We ran TASK on r2SCAN geometries on GaAlAs₂ (P-4m2) doped with carbon to 6.8×10²⁰ cm⁻³ (6.25% of the gallium sites) (ordered alloy, periodic dopants in charge state q = 0, undoped lattice parameters from r2SCAN, w/o SOC) (remark: not checked against measurements) and found that its computed intrinsic band gap of the host material is 1.996 eV.
We ran HSE06 on r2SCAN geometries on diamond-cubic Ge (Fd-3m) with 3.12% of its atoms replaced by Be (1.4×10²¹ cm⁻³) (periodic arrangement of neutral dopant atoms, undoped bulk r2SCAN cell dimensions, without spin-orbit coupling, E_CBM evaluated at L) (remark: not checked against measurements; the band edge that is followed isn't the host's outermost in this method) and found that its computed intrinsic band gap of the host material is 0.733 eV.
We ran LAK on r2SCAN+rVV10 geometries on 2H-WSe2 (P63/mmc) with S on 1% of the Se sites (3.2×10²⁰ cm⁻³) (bulk layered crystal, periodic array of neutral dopants, at the undoped r2SCAN+rVV10 lattice, no spin-orbit coupling) (remark: not checked against measurements) and found that its computed intrinsic band gap of the host material is 1.201 eV and its computed eigenvalue gap between occupied and empty bands of the doped system on the k-mesh used is 1.201 eV.
When 2H-WS₂ (P63/mmc) doped on the S site to Sb/(Sb + S) = 6.25% (2.3×10²¹ cm⁻³) (periodically doped bulk layered solid, neutral dopants, cell held at the pristine r2SCAN+rVV10 size and shape, no spin-orbit interaction) is calculated with r2SCAN on r2SCAN+rVV10 geometries (remark: not checked against measurements), the computed intrinsic band gap of the host material is 1.149 eV.
When 3C-SiC (F-43m) with Be on 6.25% of the Si sites (3.0×10²¹ cm⁻³) (periodic array of neutral dopants, at the undoped r2SCAN lattice, site symmetry -43m, no spin-orbit coupling) is calculated with HSE06 on r2SCAN geometries (remark: not checked against measurements), the computed intrinsic band gap of the host material is 2.223 eV.